HISS + transition-state theory with a kT/h prefactor predicts that a Si dangling bond (backed by three C) near the interface of nitrided SiO2 on the polar faces of 4H-SiC (0.7 Å into the 4H-SiC from interface 1, the Si face, (0001), of 4H-SiC against nitrided SiO2, total charge 0, reaction: Si-H + HCl → Si-Cl + H2) (remark: one path at one site in one model; the products have a lower arrangement; not checked against measurements) has a log10 of the zero-point-corrected reverse rate per second (at 125 °C) of -4.0 and a log10 of the zero-point-corrected reverse rate per second (at 400 °C) of 3.1.